We ran PBEsol on rescaled r2SCAN geometries on an extra O atom in amorphous NbN (mean over cells, without zero-point energy) (remark: not checked against measurements; a cell of the glass isn't fully settled; the settled glass's own saddles weren't calculated, which makes the barrier unsure; for H in metallic glasses such barriers are mostly above the measured ones; a learned potential made the glass) and found that its activation energy for permeation per atom relative to triplet O₂ gas is -1.14 eV.
When an added sulfur atom in amorphous TaN (in one cell, at the highest saddle of the easiest endless path, with nearby atoms N 1.61, Ta 2.33, Ta 2.34, Ta 2.80 Å away, without zero-point energy) is calculated with RPBE on rescaled r2SCAN geometries (remark: not checked against measurements; the glass itself settled at a saddle, which makes this unsure; one hop may have a higher saddle; for H in metallic glasses such barriers are mostly above the measured ones; a learned potential made the glass), the activation energy for permeation per atom relative to triplet S₂ gas is 3.47 eV.
We ran RPBE on rescaled r2SCAN geometries on an extra H atom in amorphous Ru80P20 (mean over cells, without zero-point energy) (remark: the same calculation in r2SCAN missed its lab check on diffusion barriers; for H in metallic glasses such barriers are mostly above the measured ones; a learned potential made the glass) and found that its per-atom permeation barrier relative to gaseous H₂ is 0.74 eV and its activation barrier for diffusion is 0.60 eV.
When an added carbon atom in amorphous W₂C (in one cell, at the highest saddle of the easiest endless path, with nearby atoms W 1.92, W 1.92, W 2.07, W 2.13 Å away, without zero-point energy) is calculated with PBEsol on rescaled r2SCAN geometries (remark: not checked against measurements; an unconverged hop may be higher; exchange with the host's own atoms wasn't searched, and may be easier; for H in metallic glasses such barriers are mostly above the measured ones; a learned potential made the glass), the apparent activation energy of permeation per atom, diamond reference is 2.52 eV and the activation barrier for diffusion is 2.46 eV.
We ran PBEsol on rescaled r2SCAN geometries on an added oxygen atom in amorphous ZrB₂ (mean over cells, without zero-point energy) (remark: not checked against measurements; a cell of the glass isn't fully settled; the settled glass's own saddles weren't calculated, which makes the barrier unsure; for H in metallic glasses such barriers are mostly above the measured ones; a learned potential made the glass) and found that its activation energy for permeation per atom relative to triplet O₂ gas is -1.29 eV.
When an extra Ar atom in amorphous TiSi (mean over cells, without zero-point energy) is calculated with r²SCAN (remark: not checked against measurements; the chain of hops may not join up in DFT; for H in metallic glasses such barriers are mostly above the measured ones; a learned potential made the glass), the activation energy for permeation per atom, referenced to gaseous Ar is 7.39 eV.
When an added hydrogen atom in amorphous W₂C (in one cell, at the highest saddle of the easiest endless path, with nearby atoms W 1.76, W 1.77, W 1.81 Å away, without zero-point energy) is calculated with RPBE on rescaled r2SCAN geometries (remark: not checked against measurements; for H in metallic glasses such barriers are mostly above the measured ones; a learned potential made the glass), the per-atom permeation barrier relative to gaseous H₂ is 0.99 eV and the activation barrier for diffusion is 1.07 eV.
When an extra C atom in amorphous Ru72B28 (in one cell, at the highest saddle of the easiest endless path, with nearby atoms Ru 1.92, Ru 1.96, Ru 2.01, Ru 2.03, Ru 2.05 Å away, without zero-point energy) is calculated with PBEsol on rescaled r2SCAN geometries (remark: not checked against measurements; for H in metallic glasses such barriers are mostly above the measured ones; a learned potential made the glass), the apparent activation energy of permeation per atom, diamond reference is 2.03 eV.
We ran RPBE on rescaled r2SCAN geometries on an added fluorine atom in amorphous Ta₃₆Si₁₄N₅₀ (mean over cells, without zero-point energy) (remark: not checked against measurements; a cell of the glass isn't fully settled; the settled glass's own saddles weren't calculated, which makes the barrier unsure; for H in metallic glasses such barriers are mostly above the measured ones; a learned potential made the glass) and found that its per-atom permeation barrier relative to gaseous F₂ is -0.85 eV.
We ran PBEsol on rescaled r2SCAN geometries on an added boron atom in amorphous Ti₃₅Al₁₅N₅₀ (in one cell, at the highest saddle of the easiest endless path, with nearby atoms N 1.37, Ti 2.00, Ti 2.06, Ti 2.18, Ti 2.40 Å away, without zero-point energy) (remark: not checked against measurements; for H in metallic glasses such barriers are mostly above the measured ones; a learned potential made the glass) and found that its Ea for permeation per atom, referenced to α-rhombohedral B is 2.95 eV.
When an added carbon atom in amorphous Ti₄₇N₃₃O₂₀ (in one cell, at the highest saddle of the easiest endless path, with nearby atoms N 1.83, Ti 1.95, Ti 1.96, Ti 2.11, Ti 2.13 Å away, without zero-point energy) is calculated with PBEsol on rescaled r2SCAN geometries (remark: not checked against measurements; an unconverged hop may be higher; the chain of hops may not join up in DFT; for H in metallic glasses such barriers are mostly above the measured ones; a learned potential made the glass), the apparent activation energy of permeation per atom, diamond reference is 3.43 eV.
When an added chlorine atom in amorphous Ta₅₀C₂₅N₂₅ (in one cell, at the highest saddle of the easiest endless path, with nearby atoms Ta 2.44, Ta 2.48, C 2.49, Ta 2.51, Ta 2.62, N 2.70, C 2.76, N 2.77, C 2.79, Ta 2.83, Ta 3.00 Å away, without zero-point energy) is calculated with PBEsol on rescaled r2SCAN geometries (remark: not checked against measurements; for H in metallic glasses such barriers are mostly above the measured ones; a learned potential made the glass), the per-atom permeation barrier relative to gaseous Cl₂ is 3.81 eV.
We ran r²SCAN on an added fluorine atom in amorphous Ta₅₀C₂₅N₂₅ (in one cell, at the highest saddle of the easiest endless path, with nearby atoms Ta 2.10, Ta 2.16, N 2.23, N 2.25, Ta 2.40, Ta 2.57 Å away, without zero-point energy) (remark: not checked against measurements; an unconverged hop may be higher; for H in metallic glasses such barriers are mostly above the measured ones; a learned potential made the glass) and found that its per-atom permeation barrier relative to gaseous F₂ is -1.01 eV.
We ran r²SCAN on an added bromine atom in amorphous Ti₃₇Al₂₇C₃₆ (in one cell, at the highest saddle of the easiest endless path, with nearby atoms Al 2.35, Ti 2.44, Al 2.60, Ti 2.64, Al 2.69 Å away, without zero-point energy) (remark: not checked against measurements; for H in metallic glasses such barriers are mostly above the measured ones; a learned potential made the glass) and found that its per-atom permeation barrier relative to gaseous Br₂ is 3.98 eV.
When an added helium atom in amorphous WSi₂ (in one cell, at the highest saddle of the easiest endless path, with nearby atoms W 1.81, Si 2.23, W 2.38 Å away, without zero-point energy) is calculated with RPBE on rescaled r2SCAN geometries (remark: not checked against measurements; for H in metallic glasses such barriers are mostly above the measured ones; a learned potential made the glass), the activation energy for permeation per atom, referenced to gaseous He is 3.55 eV.
When an added oxygen atom in amorphous Ti₃₅Al₁₅N₅₀ (in one cell, at the highest saddle of the easiest endless path, with nearby atoms Al 1.75, Al 1.81, Al 1.93, Al 2.18 Å away, without zero-point energy) is calculated with RPBE on rescaled r2SCAN geometries (remark: not checked against measurements; the glass itself settled at a saddle, which makes this unsure; one hop may have a higher saddle; for H in metallic glasses such barriers are mostly above the measured ones; a learned potential made the glass), the activation energy for permeation per atom relative to triplet O₂ gas is -1.75 eV and the activation barrier for diffusion is 2.77 eV.
When an added oxygen atom in amorphous Pd₈₀Si₂₀ (in one cell, at the highest saddle of the easiest endless path, with nearby atoms Pd 2.13, Pd 2.15, Pd 2.24, Pd 2.24, Pd 2.61, Pd 2.64 Å away, without zero-point energy) is calculated with r²SCAN (remark: not checked against measurements; for H in metallic glasses such barriers are mostly above the measured ones; a learned potential made the glass), the activation energy for permeation per atom relative to triplet O₂ gas is 0.71 eV and the activation barrier for diffusion is 1.43 eV.
We ran RPBE on rescaled r2SCAN geometries on an added hydrogen atom in amorphous Ta₅₀Si₂₀N₃₀ (in one cell, at the highest saddle of the easiest endless path, with nearby atoms Si 1.88, Ta 1.91, Ta 2.35 Å away, without zero-point energy) (remark: not checked against measurements; for H in metallic glasses such barriers are mostly above the measured ones; a learned potential made the glass) and found that its per-atom permeation barrier relative to gaseous H₂ is 0.93 eV and its activation barrier for diffusion is 0.89 eV.
We ran PBEsol on rescaled r2SCAN geometries on an extra F atom in amorphous Ir45Ta55 (in one cell, at the highest saddle of the easiest endless path, with nearby atoms Ta 2.04, Ta 2.09, Ta 2.26 Å away, without zero-point energy) (remark: not checked against measurements; for H in metallic glasses such barriers are mostly above the measured ones; a learned potential made the glass) and found that its per-atom permeation barrier relative to gaseous F₂ is -0.14 eV and its activation barrier for diffusion is 2.61 eV.
When an extra Cl atom in amorphous Mo2C (in one cell, at the highest saddle of the easiest endless path, with nearby atoms Mo 2.25, Mo 2.30, Mo 2.32, Mo 2.38, C 2.56, Mo 2.72, Mo 2.86 Å away, without zero-point energy) is calculated with RPBE on rescaled r2SCAN geometries (remark: not checked against measurements; for H in metallic glasses such barriers are mostly above the measured ones; a learned potential made the glass), the per-atom permeation barrier relative to gaseous Cl₂ is 4.30 eV.